Calculated properties

We ran DFT-HSE06 on MgSeO3·2H2O(011) surface (P21/c, no. 14) (top layer OH (out of O2H), then 2 H, O (out of O2H) and O, from the bulk band edges) and found that its electron affinity (EA) is 0.8 eV.

When scheelite thorium germanate(110) surface (top layer 2 O, then ThGe, from the bulk band edges) is calculated with DFT-r2SCAN, the electron affinity (EA) is 2.3 eV.

We ran DFT-HSE06 on C6H12Ga4O18P6(011) surface (P-1, no. 2) (top layer a half-occupied layer of O, then O, P, H, GaHO, a half-occupied layer of O and C, from the bulk band edges) and found that its electron affinity (EA) is 4.7 eV.

We ran DFT-HSE06 on Be1 Cd3 Se4(110) surface (P-43m, no. 215) (top layer CdBeSe2, then Se, from the bulk band edges) and found that its electron affinity (EA) is 4.3 eV.

When Cu1 Ni1 O2(11-2) surface (C2/m, no. 12) (top layer O, then CuNi, from the bulk band edges) is calculated with r²SCAN+U, the electron affinity (EA) is 3.8 eV.

When the (103) surface of MgNi2O3 (Immm) (ending in MgNi2O3 over MgNi2O3, from the bulk band edges) is calculated with r²SCAN+U, the electron affinity (EA) is 1.5 eV.

We ran DFT-r2SCAN on double perovskite La2ZnIrO6(11-3) surface (top layer O, then 3 O, from the bulk band edges) and found that its electron affinity (EA) is 4.6 eV.

We ran DFT-HSE06 on S1 Se2 Zn3(13-3) surface (Cc, no. 9) (top layer S1 Se2 Zn3, then S1 Se2 Zn3, from the bulk band edges) and found that its electron affinity (EA) is 3.7 eV.

When ordered Ga0.25Al0.75P(110) surface (P-43m, no. 215) (top layer Al2P2, then GaAlP2, from the bulk band edges) is calculated with DFT-HSE06, the electron affinity (EA) is 3.8 eV.

We ran DFT-r2SCAN on the (110) surface of In3GaO6 (Ia-3) (ending in InO2 over O, from the bulk band edges) and found that its electron affinity (EA) is 5.0 eV.

We ran DFT-HSE06 on the (001) surface of Sr3Ga4O9 (P-1) (ending in GaO over O, from the bulk band edges) and found that its electron affinity (EA) is 2.4 eV.

When Ca2 O6 Sc1 Ta1(010) surface (P21/m, no. 11) (top layer 2 O, then ScTa, from the bulk band edges) is calculated with DFT-HSE06, the electron affinity (EA) is 2.0 eV.

When Ba1 O3 Sn2(110) surface (C2/c, no. 15) (top layer O, then 2 Sn, O and Ba2O2, from the bulk band edges) is calculated with DFT-r2SCAN, the electron affinity (EA) is 3.1 eV.

When Au2 P4 Sr1(013) surface (Fddd, no. 70) (top layer P, then P and SrAu2, from the bulk band edges) is calculated with DFT-r2SCAN, the electron affinity (EA) is 4.1 eV.

When ordered CuGa0.5Al0.5O2(11-20) surface (P-3m1, no. 164) (top layer Cu2GaAlO4, then Cu2GaAlO4, from the bulk band edges) is calculated with DFT-HSE06, the electron affinity (EA) is 2.6 eV.

When ordered Cd0.5Zn0.5Te0.5Se0.5(001) surface (Cc, no. 9) (top layer Cd (out of CdZn), then TeSe, from the bulk band edges) is calculated with DFT-HSE06, the electron affinity (EA) is 3.8 eV.